Calculated properties

formula	symmetry	functional	result
Co1 Dy1 Ga1	Pnma, orthorhombic	DFT (r2SCAN)	Bader volume averaged over Dy sites 17.1 Å3; Bader volume averaged over Co sites 17.2 Å3; Bader volume averaged over Ga sites 19.4 Å3
La2 Pd1 Si1	P2$_{1}$/m, monoclinic	DFT (r2SCAN)	imaginary dielectric function ε$_{2}$ (interband only) at 0.5 eV 50; imaginary dielectric function ε$_{2}$ (interband only) at 0.75 eV 40; imaginary dielectric function ε$_{2}$ (interband only) at 1 eV 27; imaginary dielectric function ε$_{2}$ (interband only) at 1.25 eV 21; imaginary dielectric function ε$_{2}$ (interband only) at 1.5 eV 20; imaginary dielectric function ε$_{2}$ (interband only) at 2 eV 17
Co1 Mn1 O4	C2/m, monoclinic	r²SCAN+U+rVV10	magnetisation μ$_{0M}$ 0.76 T
YFe2Ga2B	P4/mmm	DFT (r2SCAN)	largest local spin moment inside an integration sphere 2.03 μB; energy difference E$_{non}$-AM − E$_{AM}$ between the most stable non-altermagnetic and altermagnetic orders -102 meV per magnetic atom
Al1 Hf2 Zr1	P4/mmm, tetragonal	DFT (r2SCAN)	abs(C$_{Q}$) for Zr 3.59 MHz; highest Zr NQR frequency 1.08 MHz; electric field gradient V$_{zz}$ at Al 0.16 ×10²¹ V/m²; (V$_{xx}$ − V$_{yy}$)/V$_{zz}$ at the Al site 0.00; abs(C$_{Q}$) for Al 0.572 MHz; highest Al NQR frequency 0.172 MHz
Fe3Ga2Si3	P-1	r²SCAN shifted to the HSE06 gap	n(589 nm) at 53° from c 3.90; refractive index for 589 nm light polarised at an angle of 29° to the a-axis 4.20; refractive index n at 30° from [010] (λ = 589 nm) 4.30
ScCuBi2	P4/nmm	DFT (r2SCAN)	ΔH$_{f}$ -0.3 eV/atom
C2 Sb2 Ti3 Zr1	P3m1, trigonal	DFT (r2SCAN)	closest Ti–C contact distance 2.17 Å; closest Zr–C contact distance 2.30 Å; closest Ti–Sb contact distance 2.88 Å
I1 Nb1 O2	Pnma, orthorhombic	r²SCAN+rVV10	conduction-band mass along the layers 0.59 m_0; m*$_{DOS}$ (electrons) 1.0 m_0; conduction band effective density of states N$_{c}$ at room temperature 2.6e+19 cm⁻³; energy distance from the lowest conduction band to the next 0.00 eV; m$_{h}$* 0.94 m_0; hole eff. mass (in-plane) 0.72 m_0
Cu1 In1 S3 Zr1	Cmcm, orthorhombic	DFT (r2SCAN)	B/G 1.79; longitudinal wave speed c$_{L}$ 3.93 km s⁻¹; shear wave velocity 2.23 km s⁻¹; average acoustic velocity 2.48 km s⁻¹; Debye temperature 267 K; theoretical minimum κ$_{L}$ 0.61 W m-1 K-1
Rb8OBr3Cl3	R-3m	r²SCAN + SOC	SOC-induced valence-band spin splitting 0.00 meV; spin-splitting parameter α of the valence band 0.00 eV Å; SOC-induced conduction-band spin splitting 0.00 meV; spin-splitting coefficient α for conduction electrons 0.00 eV Å
Al3 Sc1 Y2	P4/mmm, tetragonal	DFT (r2SCAN)	σ$_{abs}$/V for a small spherical nanoparticle in water at λ = 400–700 nm 13 μm²/μm³; σ$_{abs}$/V for a small spherical nanoparticle in water at λ = 700–1350 nm 3.3 μm²/μm³
Ac1 Ag2 F8 Hg1	P$\bar{1}$, triclinic	hybrid DFT (HSE06)	calculated smallest direct band-gap energy E$_{g}$,dir 0.07 eV
Cs3Hg2Cl7	I4/mmm	r²SCAN+rVV10	m*$_{DOS}$ (electrons) 0.50 m_0; conduction band effective density of states N$_{c}$ at room temperature 9e+18 cm⁻³; energy distance from the lowest conduction band to the next 1.45 eV; m$_{h}$* 0.73 m_0; hole density-of-states effective mass 2.0 m_0; effective density of states for holes at room temperature 7.3e+19 cm⁻³
B3 Ba3 Gd1 O9	R$\bar{3}$, rhombohedral	DFT (r2SCAN)	number of electrons in occupied 2p states per B atom 1.1; boron 2p band centre (filled states only, valence band top at zero) -3.98 eV; number of electrons in occupied 2p states per O atom 5.1; oxygen 2p band centre (filled states only, valence band top at zero) -2.36 eV
C$_{10}$H$_{15}$N$_{5}$O$_{4}$	P2$_{1}$, monoclinic	r²SCAN+rVV10	number of electrons in occupied 2p states per C atom 2.5; carbon 2p band centre (filled states only, valence band top at zero) -5.95 eV; number of electrons in occupied 1s states per H atom 0.6; hydrogen 1s band centre (filled states only, valence band top at zero) -6.47 eV; number of electrons in occupied 2p states per O atom 4.7; oxygen 2p band centre (filled states only, valence band top at zero) -4.34 eV
F4 K1 Sm1	Pnma, orthorhombic	DFT (r2SCAN)	elastic constant C$_{44}$ 26.3 GPa; elastic constant C$_{55}$ 35.4 GPa; elastic constant C$_{66}$ 39.2 GPa
Li1 Ni1 Pa2 S5	Cmc2$_{1}$, orthorhombic	DFT (r2SCAN)	N(E$_{F}$) with SOC 0.61 per eV per atom
Co1 Zn4 Zr5	P4/mmm, tetragonal	DFT (r2SCAN)	Zr 4d partial density of states at the Fermi level per eV per Zr atom 0.71; Co 3d partial density of states at the Fermi level per eV per Co atom 0.24; Zn 3d partial density of states at the Fermi level per eV per Zn atom 0.008
Ag7 Zn1	Fm$\bar{3}$m, cubic	DFT (r2SCAN)	Bader volume averaged over Ag sites 17.3 Å3; Bader volume averaged over Zn sites 14.3 Å3
C$_{4}$H$_{4}$CdCl$_{2}$N$_{6}$	C2/c, monoclinic	r²SCAN+rVV10	elastic constant C$_{11}$ 27.2 GPa; elastic constant C$_{12}$ 14.1 GPa; elastic constant C$_{13}$ 19.1 GPa; elastic constant C$_{22}$ 19.0 GPa; elastic constant C$_{23}$ 15.1 GPa; elastic constant C$_{33}$ 41.7 GPa
Pb2 Rb2 S4 Sr1	C2/m, monoclinic	r²SCAN+rVV10	VB1–VB2 splitting 0.63 eV
Ga4 Pt2 Rh1 Sr1	R$\bar{3}$m, rhombohedral	DFT (r2SCAN)	reflectivity (450 nm) 43 %; reflectivity (550 nm) 52 %; reflectivity (633 nm) 56 %; reflectivity (650 nm) 56 %
Nb2B	I4/mcm	DFT (r2SCAN)	elastic constant C$_{11}$ 451 GPa; elastic constant C$_{12}$ 84.5 GPa; elastic constant C$_{13}$ 153 GPa; elastic constant C$_{33}$ 384 GPa; elastic constant C$_{44}$ 169 GPa; elastic constant C$_{66}$ 155 GPa